Computed values

Compound & System & Theory & Remark & Result \\
\hline
TaCl5 adsorbed on Ru(0001), with a full layer of H in fcc hollows & coverage 0.99 per nm², intact & r2SCAN+rVV10 & - & net Bader charge on the adsorbate -0.06 e; work function change on adsorption -0.21 eV \\
HfBr4 on amorphous SiO2 bearing 2.1 nm⁻² –OSi(CH3)3 and 2.1 nm⁻² OH & molecular adsorption, coverage 0.69 nm⁻² & r2SCAN+rVV10 & distant slab atoms move, so it may depend on the cell's size; one small patch, and a learned potential made the glass; the surface is metastable, as it has a lower form & net Bader charge on the adsorbate -0.05 e; vacuum level shift on adsorption 0.77 eV \\
N2H4 on Br-precovered Mo(110) (3.6 Br/nm²) & 1.12 nm² surface supercell & rev-vdW-DF2 & - & net Bader charge on the adsorbate 0.07 e; work function change on adsorption -0.73 eV; highest harmonic wavenumber of the adsorbate 3340 cm-1 \\
SiOC(CH3)(CHC(CH3)(O)) adsorbate on Rh(111) & - & rev-vdW-DF2 & - & net Bader charge on the adsorbate 0.42 e; work function change on adsorption (one adsorbate per 1.01 nm²) -0.66 eV; highest harmonic wavenumber of the adsorbate 3056 cm-1 \\